Simulation summary

Calculations on Ag₃Cd₂AsO₆ (space group C2/m, monoclinic) with r2SCAN yield a volume per atom of 14.1 Å³ per atom.
Calculations on ZrTaNi₂Ge₄ (space group P4mm, tetragonal) with r2SCAN yield a density of states within about 0.2 eV of the Fermi energy of 0.745 states/eV per atom.
With r2SCAN, we obtain for KLaAs (space group Imm2) a volume per atom of 31.5 Å³ per atom.
With LDA, we obtain for Zn₆TeS₅ (space group P31m, trigonal) a calculated Eg of 1.92 eV.